Crystal, Symmetry, Case, Functional, Remark, Result
(O2)_i in a-GaZnO (Ga:Zn = 1:5), -, "at a site next to a void, relaxing in charge state 0 to triplet O2 with one O–Zn bond of 2.49 Å and the other O not bonded to any metal", HSE06 (relaxed in HSE06), "a learned potential made the glass; not checked against measurements, and a related check on crystals missed; one site in one model", effective Hubbard correlation energy U of the defect 0.08 eV
Cu, Fm-3m, "cleavage on the (310) plane, cut between atomic planes 0.56 Å apart", r2SCAN+rVV10 on r2SCAN geometries, not checked against measurements, "relaxed W_sep (1×1 cell, total for the two surfaces) 4.40 J m⁻²; ideal work of separation W_sep to create two unrelaxed surfaces 4.53 J m⁻²; rigid-block cohesive strength estimated at the separation of maximum traction in r2SCAN 24.7 GPa"
C adatom on free-standing monolayer InSe, -, -, hybrid DFT (HSE06), -, thermodynamically stable charge state with the Fermi level at mid-gap 0.00 e; maximum stable charge state 1 e; lower limit of the stable charge-state range -1 e
polar Pca2₁ phase of Hf0.5Zr0.5O2 with 3.12 cat.% Zn and compensating vacancies on 1.56% of O sites, -, "(001) layer biaxially strained by 0%, one Zr16Hf15ZnO63 quasirandom cell, no configurational averaging", r2SCAN+rVV10, -, "Z*(Zn), mean 2.40 e; Z*(Hf), mean 5.22 e; Z*(Zr), mean 5.30 e; Z*(O), mean -2.63 e"
amorphous TiO2 with 4.1×10¹⁴ OH/cm², -, "reaction C4H9S* + H* → BuSH at a full inhibitor layer of butanethiol (bound by BuSH + OH* → C4H9S* + H2O; 2.7 per nm²), surface cell area 1.46 nm²", ωB97M-V//r2SCAN+rVV10, r2SCAN+rVV10 missed its lab check on layers' densities and losses; one patch of a glass that a learned potential made; the reference surface relaxed to a lower form, "reaction energy ΔE, products in the adsorbed state -0.27 eV; ΔE_rxn (separated products) 0.78 eV; desorption energy of the gaseous by-product 1.04 eV"
4H-SiC, P63mc, "Cl on C's site next to interstitial O, 4H polytype, charge 0, spin 1/2, on the quasi-cubic site of C, about Cs symmetry, nucleus: Si with 4 C at 1.87 to 1.89 Å, 4.83 Å from the atom with the most spin, mean of 2 alike", hybrid DFT (HSE06), the isotropic part lacks core polarization, isotropic part of the ²⁹Si hyperfine tensor -27.5 MHz; b(²⁹Si) (A∥ = a + 2b) -1.47 MHz
"titanium-doped tetragonal-phase Hf0.5Zr0.5O2 (P42/nmc), doping level 6.25% of cation sites", -, "Hf15Zr15Ti2O64 SQS supercell, one configuration, matched to the polar phase's (111) plane at +2% biaxial strain, own lowest-energy orientation", DFT-LDA, "not checked against measurements; the tetragonal cell is distorted, and is tetragonal only on average", orientationally averaged ε_∞ 5.41
α-GaN, -, "H(i)-Sn(Ga) pair, charge 0, atom: N with 3 Ga at 1.96 to 1.97 Å and 1 Sn at 2.11 Å, 2.1 Å from the defect", r2SCAN ΔSCF, such values missed their lab check, "change in nitrogen 1s binding energy from its perfect-crystal value 0.20 eV; initial-state component of the nitrogen 1s XPS chemical shift, referenced to the defect-free host 0.33 eV; final-state term of the N 1s CLS (referenced to the defect-free bulk) -0.13 eV"
amorphous In-Ga-Zn oxide (In:Ga:Zn = 1:3:2), -, "O atom (neighbours Ga at 1.85 Å (which has 4 O), Ga at 1.85 Å (3 O), Zn at 1.98 Å (4 O); 2.8 Å from the defect) at an O vacancy holding one H (charge 0; as H on metal; the missing O was bonded to 2 Ga and 1 Zn; nearest metals Ga at 1.7 Å, Zn at 2.0 Å, Ga at 2.8 Å, Ga at 3.3 Å and Ga at 3.3 Å)", LAK on r2SCAN geometries, a learned potential made the glass; it may ionize in a larger cell; this form is never the stable one in HSE06, atomic s spin population ρ_s in the PAW sphere 0.009 electrons; l = 1 projected spin population in the atom's PAW augmentation sphere 0.063 electrons
SiCl2F2(ads) → SiCl2F(ads) + F(ads) on Si-terminated NbSi2(10-12), -, -, optB88-vdW//rev-vdW-DF2, not checked against measurements, ΔE of reaction with adsorbates at infinite separation -0.39 eV
rutile TiO2 with 1 Mg for Ti and 1 O vacancy in 8 formula units, -, "lowest arrangement found, (110) film clamped to the lattice of MoO2, space group P1", DFT (PBEsol), not checked against measurements; for one orientation of the dopants, energy of the strained cell relative to the stress-free cell 181.0 meV per formula unit; average in-plane normal stress (positive in tension) -6.3 GPa; film in-plane strain set through the basal cell parameter (positive in tension) 5.12 %; in-plane strain ε_c imposed through lattice constant c (tensile > 0) -6.73 %
amorphous 5:1:6 indium-gallium-zinc oxide, -, "O atom (bonded to 2 In and 1 Zn at 1.93 to 2.12 Å), defect-free, melt-quenched sample 4", LAK on r2SCAN geometries, such values missed their lab check; a learned potential made the glass, ¹⁷O quadrupolar coupling constant C_Q 4.56 MHz
Rh(111) with a terrace Cl coverage of 6.0 nm⁻², -, "etch step *RhCl + *Cl → RhCl2(g) (the Rh is an adatom, and takes Cl from the terrace), 0.99 nm² supercell", r2SCAN+rVV10, other bonds change too; r2SCAN+rVV10's magnetism here may be an artefact, "r(Rh-Cl) at the TS, bond formed 2.95 Å; r(Rh-Cl) at the TS, bond broken 2.43 Å; lower bound on the imaginary-mode wavenumber of the transition state 37 1/cm"
low quartz (SiO2), -, "O(i)-H(i) pair, net magnetization 0 μB (q = +1), 1 μB (q = 0), metastable geometry for q = 0", DFT (r2SCAN), a lower electronic state was found; such values missed their lab check, "relaxation energy in charge state +1, from the equilibrium geometry of charge state 0 2.26 eV; relaxation energy in charge state 0, from the equilibrium geometry of charge state +1 4.67 eV"
Si_Al at the Σ3 (112)[1-10] STGB in CsCl-type RuAl, -, "one solute per 0.87 nm² of GB, occupying the Al site that is most compressed", DFT (r2SCAN), not checked against measurements; the host has moments that may be an artifact, "solute segregation energy, referenced to a substitutional site in bulk RuAl (negative values favour segregation) 0.09 eV"
distorted form of the adsorbate-free c-TaN(100) surface, -, "Cl atom (bonded to Al) of intact adsorbed AlCl3, surface coverage 0.65 nm⁻²", r2SCAN+rVV10, "the thin slab distorts; the surface is metastable, as it has a lower form", bond distance R(Cl–Al) 2.09 Å; vertical position with respect to the top non-H surface atom prior to adsorption 3.7 Å
monoclinic (P21/c) Hf0.5Zr0.5O2 with Gd on 6.25% of the cation sites and compensating vacancies on 1.56% of the O sites, -, "stress-free, one quasi-random Hf15Zr15Gd2O63 cell", DFT (PBEsol), -, "orientationally averaged static dielectric constant, clamped cell 19.1; smallest principal value of ε_r^S (static) 16.2; intermediate principal static κ at fixed strain 19.7; largest principal static relative permittivity ε^S 21.5"
clean (111) surface of silicon in its 2×2 adatom reconstruction, -, "neutral Ge atom on Si's site, 1.54 nm² supercell", r2SCAN+rVV10, -, mean length of the Ge atom's bonds to the host (in an adatom's place) 2.55 Å; mean length of the Ge atom's bonds to the host (in the top atomic layer (a site that bears an adatom)) 2.47 Å; mean length of the Ge atom's bonds to the host (in the top atomic layer (a threefold site)) 2.42 Å; average Ge–host bond length for Ge in the second atomic layer 2.44 Å; mean Ge–host bond distance with Ge in the 3rd atomic layer 2.41 Å; average Ge–host bond length for Ge in the sixth atomic layer 2.39 Å
CH3 loss from Si(CH3)3(OC(CH3)(CHC(CH3)(O)))* to give Si(CH3)2(OC(CH3)(CHC(CH3)(O)))* and CH3* on Ru(0001), -, -, RPBE//rev-vdW-DF2, "the reactant is unbound in this method, so this means little", activation energy from the adsorbed reactant 1.22 eV
non-crystalline HfSiO4, -, "one Kr atom, bottleneck of one cell, ring = 2 Hf + 5 Si + 7 O, d(bottleneck center–nearest atom) = 2.26 Å in the unperturbed host, guest–host d_min = 2.74 Å for Kr···O", PBE0-D3(BJ) on r2SCAN+rVV10 geometries, not checked against measurements; a learned potential made the glass, "percolation barrier for permeation through the glass, measured from the free gas 1.93 eV; overall diffusion barrier along the optimal minimum-energy path (MEP) through the glass, referenced to the lowest-energy site 2.29 eV"
an adlayer of NiCp on Ni/Si-terminated NiSi(111), -, 1.54 nm² cell, optB88-vdW//rev-vdW-DF2, not checked against measurements, "mean energy of formation per adsorbate from Ni(s), CH4(g) and H2(g) at 0.6 per nm² 4.04 eV; mean energy of formation per adsorbate from Ni(s), CH4(g) and H2(g) at 1.3 per nm² 4.06 eV; mean energy of formation per adsorbate from Ni(s), CH4(g) and H2(g) at 1.9 per nm² 4.07 eV; mean energy of formation per adsorbate from Ni(s), CH4(g) and H2(g) at 2.6 per nm² 4.08 eV; mean energy of formation per adsorbate from Ni(s), CH4(g) and H2(g) at 3.2 per nm² 4.39 eV; mean energy of formation per adsorbate from Ni(s), CH4(g) and H2(g) at 3.9 per nm² 4.62 eV"
low-density amorphous InGaZnO4 (4.75 g/cm³), -, "Ga atom (neighbours O at 1.82, 1.85, 1.88 and 1.96 Å; nearest metal In at 2.94 Å; 2.52 Å from the defect) at interstitial H (charge +1; as a hydroxyl; nearest metals Zn at 2.4 Å, Ga at 2.5 Å, Ga at 2.6 Å, In at 2.8 Å and In at 3.0 Å)", DFT (r2SCAN), "not checked against measurements; a learned potential made the glass; includes a lasting rearrangement of the glass; without the cell's charged background, about 0.2 eV higher per unit of positive charge; with the core hole its sign may differ", initial-state Ga 1s core-level shift (CLS) from the mean Ga binding energy in the defect-free film 0.97 eV; initial-state Ga 1s core-level binding energy shift relative to the same atom in the defect-free structure 0.73 eV
free-standing β-Ga2O3 (-201) slab (C2/m phase) with 6 cation layers, -, "indexed on a 12.2 × 3.0 × 5.8 Å cell, 2×1 cell, with 2 × (O replaced by 2 F) on each face per 45 Å² cell", r2SCAN+rVV10, not checked against measurements, "effective coordination number (ECN) in cation layer 1 from the surface, top and bottom averaged 5.3; effective coordination number (ECN) in cation layer 2 from the surface, top and bottom averaged 4.8; effective coordination number (ECN) in cation layer 3 from the surface, top and bottom averaged 4.9"
Zn/Hf co-doped rocksalt GaN with 12.5% Zn and 12.5% Hf on the cation sites, -, "fully relaxed, single Ga36Zn6Hf6N48 SQS", r2SCAN+rVV10, -, "effective CN of Ga 5.9; d_mean(Ga), bond length 2.115 Å; effective CN of Hf 5.9; d_mean(Hf), bond length 2.173 Å; effective CN of Zn 5.8; d_mean(Zn), bond length 2.198 Å"
orthorhombic IrSi, "Pnma, orthorhombic", "point defect O(i), H2O/H2 atmosphere at 1 bar per gas, in the absence of compound formation", r2SCAN+rVV10 on rescaled r2SCAN geometries, not checked against measurements, log10 of the oxygen solubility (atoms per host atom) at 100 °C -34.0; log10 of the oxygen solubility (atoms per host atom) at 400 °C -19.7; log10 of the oxygen solubility (atoms per host atom) at 800 °C -13.0
gas-phase reaction PtF4 → PtF3 + F, -, -, optB88-vdW//PBE0-D3(BJ), not checked against measurements; spin-orbit coupling is treated only roughly, reaction enthalpy at 298 K 349.9 kJ/mol
H2 on clean Ir(111), -, "coverage 0.98 per nm², reacted: split into 2 × H (on Ir), 1 H-H bond opened", rev-vdW-DF2, the same calculation in r2SCAN+rVV10 missed its lab check; other products may be lower, adsorption energy of the reacted state relative to the gas-phase molecule (negative if exothermic) -0.76 eV
gas-phase protolysis Rh(Me-amd)(CO)2 + HCl → RhCl(CO)2 + HMe-amd, -, "HMe-amd: N,N'-dimethylacetamidine, Me-amd: N,N'-dimethylacetamidinate", PW6B95-D3(BJ)//ωB97X-D3(BJ), the same calculation in ωB97M-V missed its lab check on transition metals' reaction enthalpies, enthalpy of reaction at 298 K 41.8 kJ/mol
Si-H oxidation of Si(OH)F2-H by HO2⁻(aq), -, multistep oxidation in 1 M etchant with 3 extra explicit solvent waters, DLPNO-CCSD(T)/CBS//B3LYP-D4 plus ωB97M-V/SMD solvation, this method missed its lab check; the change with temperature is unreliable, log10(k_Eyring/s⁻¹) per bond at 80 °C with 1 mol/L etchant 1.7
conversion of [Ba(H2O)9]²⁺ to dissolved [Ba(C2H6O7P2)(H2O)6] in water with uptake of one C2H6O7P2²⁻ and loss of 3 H2O, -, "ligand, in any protonation state: 1-hydroxyethane-1,1-diphosphonate", ωB97M-V/SMD//B3LYP-D4 with no outer waters, this method missed its lab check; the method's mean absolute error on like measurements is 8.1 log units, log10 of the complex formation constant at 25 °C 9.1; ΔG° of reaction at 25 °C -52.1 kJ/mol
orthorhombic B6C, "Cmcm, orthorhombic", -, rev-vdW-DF2, not checked against measurements, harmonic formation enthalpy at 298 K -0.040 eV/atom
gas-phase dissociative electron attachment e⁻ + ZnMe(NMe2) → ZnMe⁻ + NMe2, -, -, PBE0-D3(BJ)//ωB97X-D3(BJ), not checked against measurements, thermochemical threshold at 0 K 2.05 eV